{"formula": "In-Ga-Zn oxide (amorphous, 3:2:1 metal atomic ratio)", "case": "pristine structure from quench run 7", "xc": "HSE06 ΔSCF on r²SCAN geometries", "remark": "such values missed their lab check; a learned potential made the glass", "shift of the mean ΔBE (O 1s − In 3d) from its value in crystalline In2O3 [eV]": -0.02, "shift of the average ΔBE (O 1s − Ga 2p) from its value in crystalline β-Ga2O3 [eV]": -0.35, "shift of the mean ΔBE (O 1s − Zn 2p) from its value in crystalline ZnO [eV]": -0.21}
{"formula": "amorphous InGaZnO4 (cooled at 3 K/ps)", "case": "defect-free, quenched sample 6", "xc": "r²SCAN ΔSCF", "remark": "such values missed their lab check; a learned potential made the glass", "shift of the mean ΔBE (O 1s − In 3d) from its value in crystalline In2O3 [eV]": 0.14, "shift of the average ΔBE (O 1s − Ga 2p) from its value in crystalline β-Ga2O3 [eV]": -0.27, "shift of the mean ΔBE (O 1s − Zn 2p) from its value in crystalline ZnO [eV]": -0.35}